Calculated properties

We ran r2SCAN+rVV10//rev-vdW-DF2 on the reaction SiClOH* → OH* + SiCl* on Si-terminated Mo5Si3(110) (remark: the same calculation in rev-vdW-DF2 missed its lab check) and found that its forward activation barrier from the adsorbed reactant is 0.97 eV. We ran LAK on r2SCAN geometries on an In atom (bonded to 5 O; 2.72 Å from the defect) at interstitial H (charge +1; as a hydroxyl; nearest metals Ga at 2.4 Å, In at 2.7 Å, Zn at 2.9 Å, In at 2.9 Å and Zn at 3.2 Å) in amorphous InGaZnO4 of low density (4.75 g/cm³) (remark: such values missed their lab check, which had only other elements; a learned potential made the glass) and found that its ¹¹⁵In quadrupolar coupling constant C_Q is -209 MHz. When a pair of neutral Rb and Tl atoms in vacuum (collision treated classically, repulsive wall only, lowest state found, as a function of relative translational energy) is calculated with scalar-relativistic ωB97M-V (remark: not checked against measurements), the σ_MT(E = 100 eV) is 5.59 Å², the σ_MT(E = 300 eV) is 3.51 Å², the σ_MT(E = 1000 eV) is 2.00 Å² and the σ_MT(E = 3000 eV) is 1.09 Å². We ran r2SCAN meta-GGA on Au segregated at the Σ9 (221)[1-10] symmetric tilt grain boundary in fcc Cu (one segregated atom for every 0.77 nm² of boundary) (remark: not checked against measurements) and found that its free-surface segregation energy, ΔE_seg^FS, relative to substitutional solute in bulk Cu, for the lowest-energy site on either fracture surface (negative = segregation favored) is -0.68 eV. We ran HSE06 + one-dimensional multiphonon theory on an interstitial Ir atom in monoclinic HfO2 (total magnetic moment 1 μB for q = +4 and 0 μB for q = +3) (remark: an unsure charge correction; the host also self-traps holes; the repulsion is overstated; such values missed their lab check badly, and real capture can be far faster) and found that its direct non-radiative multiphonon capture cross-section for holes at 300 K, defect initially in charge state +3 is 5e-22 cm², its direct non-radiative multiphonon capture cross-section for holes at 150 K, defect initially in charge state +3 is 4e-24 cm², its direct non-radiative multiphonon capture cross-section for holes at 450 K, defect initially in charge state +3 is 4.5e-21 cm², its direct multiphonon rate coefficient for hole capture at T = 300 K into the defect with initial charge q = +3 is 3.3e-15 cm³/s and its apparent activation energy E_σ for hole capture at charge +3, from the cross-section near 300 K is 0.15 eV. We ran r2SCAN+rVV10 on HBr on beta-Si3N4 (0001) having 6.0 OH/nm² plus 6.0 NH/nm² (molecularly adsorbed at 0.67 per nm²) (remark: the surface is metastable, as it has a lower form) and found that its slab deformation energy is 0.16 eV, its deformation energy of the adsorbate is 0.03 eV, its interaction term of the adsorption energy, with adsorbate and surface in their deformed geometries is -0.52 eV, its change in nonlocal dispersion energy on adsorption is -0.12 eV, its ΔZPE of adsorption is 0.05 eV and its highest harmonic vibrational frequency of the adsorbate is 2034 cm-1. We ran HSE06 hybrid DFT on a defect pair of C replacing N and a missing Al atom in wurtzite AlN (No. 186) (charge -1, spin 1/2, about Cs symmetry, nucleus: C with 3 Al at 1.93 to 1.94 Å, part of the defect, 3.4 Å from the atom with the most spin) (remark: this charge is never the stable one) and found that its ¹³C hyperfine tensor eigenvalue with the smallest absolute value is 2.31 MHz, its A(¹³C) principal value (second largest in magnitude) is -8.11 MHz, its largest-magnitude principal value of the ¹³C hyperfine tensor is 9.84 MHz and its core polarisation term of the ¹³C isotropic HFCC is 1.40 MHz. When Mo(NMe2)4 adsorbed on α-cristobalite SiO2(101) with 2.4 OSiMe3 and 2.4 OH per nm² (coverage 0.61 per nm², intact) is calculated with ωB97M-V//r2SCAN+rVV10 (remark: not checked against measurements; one of several forms of this termination), the adsorption energy (negative if bound) is -0.71 eV.